With DFT-PBE, we obtain for vanadium niobium carbide (VNbC2) in Fd-3m a density of states within about 0.4 eV of the Fermi energy of 0.453 states/eV per atom.